Crystal  System  Method  Remark  Result
pair of neutral Rh and Xe atoms in vacuum  Φ = V/VC, with VC the bare-nucleus Coulomb repulsion, lowest electronic state found  scalar-relativistic r2SCAN  not checked against measurements  Coulomb screening function at an internuclear distance of 0.8 Å 0.0154; Coulomb screening function at an internuclear distance of 0.9 Å 0.0110; Coulomb screening function at an internuclear distance of 1 Å 0.00789; Coulomb screening function at an internuclear distance of 1.1 Å 0.00556; Coulomb screening function at an internuclear distance of 1.2 Å 0.00390; Coulomb screening function at an internuclear distance of 1.3 Å 0.00274
an isolated pair of neutral Li and Na atoms  lowest electronic state found, the interaction energy over the bare nuclei's repulsion  scalar-relativistic r2SCAN  not checked against measurements  Coulomb screening function at an internuclear distance of 0.25 Å 0.281; Coulomb screening function at an internuclear distance of 0.3 Å 0.232; Coulomb screening function at an internuclear distance of 0.35 Å 0.199; Coulomb screening function at an internuclear distance of 0.4 Å 0.175; Coulomb screening function at an internuclear distance of 0.45 Å 0.156; Coulomb screening function at an internuclear distance of 0.5 Å 0.136
pair of neutral Ne and Cd atoms in vacuum  Φ = V/VC, with VC the bare-nucleus Coulomb repulsion, lowest electronic state found  scalar-relativistic r2SCAN  not checked against measurements  Coulomb screening function at an internuclear distance of 0.5 Å 0.0690; Coulomb screening function at an internuclear distance of 0.6 Å 0.0466; Coulomb screening function at an internuclear distance of 0.7 Å 0.0325; Coulomb screening function at an internuclear distance of 0.8 Å 0.0232; Coulomb screening function at an internuclear distance of 0.9 Å 0.0169; Coulomb screening function at an internuclear distance of 1 Å 0.0124
an isolated pair of neutral Se atoms  lowest electronic state found, the interaction energy over the bare nuclei's repulsion  scalar-relativistic r2SCAN  not checked against measurements  Coulomb screening function at an internuclear distance of 1.2 Å 0.00400; Coulomb screening function at an internuclear distance of 1.3 Å 0.00273; Coulomb screening function at an internuclear distance of 1.4 Å 0.00176; Coulomb screening function at an internuclear distance of 1.5 Å 0.00104; Coulomb screening function at an internuclear distance of 1.6 Å 0.000519; Coulomb screening function at an internuclear distance of 1.8 Å -0.000123
pair of neutral Na and Y atoms in vacuum  Φ = V/VC, with VC the bare-nucleus Coulomb repulsion, lowest electronic state found  scalar-relativistic r2SCAN  not checked against measurements  Coulomb screening function at an internuclear distance of 1.1 Å 0.0103; Coulomb screening function at an internuclear distance of 1.2 Å 0.00786; Coulomb screening function at an internuclear distance of 1.3 Å 0.00598; Coulomb screening function at an internuclear distance of 1.4 Å 0.00453; Coulomb screening function at an internuclear distance of 1.5 Å 0.00340; Coulomb screening function at an internuclear distance of 1.6 Å 0.00253
an isolated pair of neutral P and Pt atoms  lowest electronic state found, the interaction energy over the bare nuclei's repulsion  scalar-relativistic r2SCAN  not checked against measurements; lacks spin-orbit coupling, which matters here  Coulomb screening function at an internuclear distance of 1.6 Å 0.000135; Coulomb screening function at an internuclear distance of 1.8 Å -0.000339; Coulomb screening function at an internuclear distance of 2 Å -0.000506
pair of neutral Ar and Rh atoms in vacuum  Φ = V/VC, with VC the bare-nucleus Coulomb repulsion, lowest electronic state found  scalar-relativistic r2SCAN  not checked against measurements  Coulomb screening function at an internuclear distance of 2 Å 0.000201; Coulomb screening function at an internuclear distance of 2.2 Å 9.52e-05; Coulomb screening function at an internuclear distance of 2.4 Å 6.75e-05; Coulomb screening function at an internuclear distance of 2.6 Å 3e-05; Coulomb screening function at an internuclear distance of 2.8 Å 1.01e-05; Coulomb screening function at an internuclear distance of 3 Å 8.47e-07
an isolated pair of neutral Ti and Cd atoms  lowest electronic state found, the interaction energy over the bare nuclei's repulsion  scalar-relativistic r2SCAN  not checked against measurements  Coulomb screening function at an internuclear distance of 0.7 Å 0.0264; Coulomb screening function at an internuclear distance of 0.8 Å 0.0180; Coulomb screening function at an internuclear distance of 0.9 Å 0.0126
pair of neutral Rb and Os atoms in vacuum  Φ = V/VC, with VC the bare-nucleus Coulomb repulsion, lowest electronic state found  scalar-relativistic r2SCAN  not checked against measurements  Coulomb screening function at an internuclear distance of 0.8 Å 0.0118; Coulomb screening function at an internuclear distance of 0.9 Å 0.00814; Coulomb screening function at an internuclear distance of 1 Å 0.00564
pair of neutral Sb and Ba atoms in vacuum  Φ = V/VC, with VC the bare-nucleus Coulomb repulsion, lowest electronic state found  scalar-relativistic r2SCAN  not checked against measurements  Coulomb screening function at an internuclear distance of 0.8 Å 0.0153; Coulomb screening function at an internuclear distance of 0.9 Å 0.0110; Coulomb screening function at an internuclear distance of 1 Å 0.00794; Coulomb screening function at an internuclear distance of 1.1 Å 0.00583; Coulomb screening function at an internuclear distance of 1.2 Å 0.00437; Coulomb screening function at an internuclear distance of 1.3 Å 0.00331
an isolated pair of neutral Ti and Mn atoms  lowest electronic state found, the interaction energy over the bare nuclei's repulsion  scalar-relativistic r2SCAN  not checked against measurements; r2SCAN's free Ti atom has a configuration that isn't the lowest in CCSD(T)  Coulomb screening function at an internuclear distance of 0.8 Å 0.0155; Coulomb screening function at an internuclear distance of 0.9 Å 0.00985; Coulomb screening function at an internuclear distance of 1 Å 0.00621; Coulomb screening function at an internuclear distance of 1.1 Å 0.00373; Coulomb screening function at an internuclear distance of 1.2 Å 0.00204; Coulomb screening function at an internuclear distance of 1.3 Å 0.000957
pair of neutral O and Ru atoms in vacuum  Φ = V/VC, with VC the bare-nucleus Coulomb repulsion, lowest electronic state found  scalar-relativistic r2SCAN  not checked against measurements  Coulomb screening function at an internuclear distance of 0.15 Å 0.340; Coulomb screening function at an internuclear distance of 0.2 Å 0.266; Coulomb screening function at an internuclear distance of 0.25 Å 0.207; Coulomb screening function at an internuclear distance of 0.3 Å 0.162; Coulomb screening function at an internuclear distance of 0.35 Å 0.128; Coulomb screening function at an internuclear distance of 0.4 Å 0.104
pair of neutral Be and I atoms in vacuum  Φ = V/VC, with VC the bare-nucleus Coulomb repulsion, lowest electronic state found  scalar-relativistic r2SCAN  not checked against measurements  Coulomb screening function at an internuclear distance of 0.45 Å 0.0960; Coulomb screening function at an internuclear distance of 0.5 Å 0.0810; Coulomb screening function at an internuclear distance of 0.6 Å 0.0576; Coulomb screening function at an internuclear distance of 0.7 Å 0.0410; Coulomb screening function at an internuclear distance of 0.8 Å 0.0297; Coulomb screening function at an internuclear distance of 0.9 Å 0.0221
pair of neutral Li and In atoms in vacuum  Φ = V/VC, with VC the bare-nucleus Coulomb repulsion, lowest electronic state found  scalar-relativistic r2SCAN  not checked against measurements  Coulomb screening function at an internuclear distance of 0.35 Å 0.143; Coulomb screening function at an internuclear distance of 0.4 Å 0.115; Coulomb screening function at an internuclear distance of 0.45 Å 0.0944; Coulomb screening function at an internuclear distance of 0.5 Å 0.0787; Coulomb screening function at an internuclear distance of 0.6 Å 0.0568; Coulomb screening function at an internuclear distance of 0.7 Å 0.0415
pair of neutral Ne and Na atoms in vacuum  Φ = V/VC, with VC the bare-nucleus Coulomb repulsion, lowest electronic state found  scalar-relativistic r2SCAN  not checked against measurements  Coulomb screening function at an internuclear distance of 0.1 Å 0.528; Coulomb screening function at an internuclear distance of 0.125 Å 0.464; Coulomb screening function at an internuclear distance of 0.15 Å 0.411; Coulomb screening function at an internuclear distance of 0.2 Å 0.332; Coulomb screening function at an internuclear distance of 0.25 Å 0.270; Coulomb screening function at an internuclear distance of 0.3 Å 0.217
an isolated pair of neutral H and Ir atoms  lowest electronic state found, the interaction energy over the bare nuclei's repulsion  scalar-relativistic r2SCAN  not checked against measurements; lacks spin-orbit coupling, which matters here  Coulomb screening function at an internuclear distance of 1 Å 0.00438; Coulomb screening function at an internuclear distance of 1.1 Å 0.00103; Coulomb screening function at an internuclear distance of 1.2 Å -0.00134; Coulomb screening function at an internuclear distance of 1.3 Å -0.00296
an isolated pair of neutral K and Au atoms  lowest electronic state found, the interaction energy over the bare nuclei's repulsion  scalar-relativistic r2SCAN  not checked against measurements  Coulomb screening function at an internuclear distance of 1.3 Å 0.00254; Coulomb screening function at an internuclear distance of 1.4 Å 0.00177; Coulomb screening function at an internuclear distance of 1.5 Å 0.00122; Coulomb screening function at an internuclear distance of 1.6 Å 0.000819; Coulomb screening function at an internuclear distance of 1.8 Å 0.000315; Coulomb screening function at an internuclear distance of 2 Å 3.09e-05
pair of neutral Se and Ag atoms in vacuum  Φ = V/VC, with VC the bare-nucleus Coulomb repulsion, lowest electronic state found  scalar-relativistic r2SCAN  not checked against measurements  Coulomb screening function at an internuclear distance of 2.2 Å -0.000198
pair of neutral Be and Ge atoms in vacuum  Φ = V/VC, with VC the bare-nucleus Coulomb repulsion, lowest electronic state found  scalar-relativistic r2SCAN  not checked against measurements  Coulomb screening function at an internuclear distance of 0.8 Å 0.0268; Coulomb screening function at an internuclear distance of 0.9 Å 0.0197; Coulomb screening function at an internuclear distance of 1 Å 0.0147; Coulomb screening function at an internuclear distance of 1.1 Å 0.0111; Coulomb screening function at an internuclear distance of 1.2 Å 0.00814; Coulomb screening function at an internuclear distance of 1.3 Å 0.00577
pair of neutral Kr and In atoms in vacuum  Φ = V/VC, with VC the bare-nucleus Coulomb repulsion, lowest electronic state found  scalar-relativistic r2SCAN  not checked against measurements  Coulomb screening function at an internuclear distance of 0.7 Å 0.0245; Coulomb screening function at an internuclear distance of 0.8 Å 0.0171; Coulomb screening function at an internuclear distance of 0.9 Å 0.0119; Coulomb screening function at an internuclear distance of 1 Å 0.00832; Coulomb screening function at an internuclear distance of 1.1 Å 0.00598; Coulomb screening function at an internuclear distance of 1.2 Å 0.00439
pair of neutral C and Rb atoms in vacuum  Φ = V/VC, with VC the bare-nucleus Coulomb repulsion, lowest electronic state found  scalar-relativistic r2SCAN  not checked against measurements  Coulomb screening function at an internuclear distance of 0.4 Å 0.117; Coulomb screening function at an internuclear distance of 0.45 Å 0.0953; Coulomb screening function at an internuclear distance of 0.5 Å 0.0787; Coulomb screening function at an internuclear distance of 0.6 Å 0.0558; Coulomb screening function at an internuclear distance of 0.7 Å 0.0407; Coulomb screening function at an internuclear distance of 0.8 Å 0.0291
pair of neutral Al and Hg atoms in vacuum  Φ = V/VC, with VC the bare-nucleus Coulomb repulsion, lowest electronic state found  scalar-relativistic r2SCAN  not checked against measurements  Coulomb screening function at an internuclear distance of 0.6 Å 0.0342; Coulomb screening function at an internuclear distance of 0.7 Å 0.0238; Coulomb screening function at an internuclear distance of 0.8 Å 0.0171; Coulomb screening function at an internuclear distance of 0.9 Å 0.0123; Coulomb screening function at an internuclear distance of 1 Å 0.00868; Coulomb screening function at an internuclear distance of 1.1 Å 0.00612
pair of neutral Al and Pt atoms in vacuum  Φ = V/VC, with VC the bare-nucleus Coulomb repulsion, lowest electronic state found  scalar-relativistic r2SCAN  not checked against measurements  Coulomb screening function at an internuclear distance of 0.25 Å 0.163; Coulomb screening function at an internuclear distance of 0.3 Å 0.125; Coulomb screening function at an internuclear distance of 0.35 Å 0.0980; Coulomb screening function at an internuclear distance of 0.4 Å 0.0781; Coulomb screening function at an internuclear distance of 0.45 Å 0.0626; Coulomb screening function at an internuclear distance of 0.5 Å 0.0504
pair of neutral Ge and I atoms in vacuum  Φ = V/VC, with VC the bare-nucleus Coulomb repulsion, lowest electronic state found  scalar-relativistic r2SCAN  not checked against measurements  Coulomb screening function at an internuclear distance of 2.2 Å -0.000218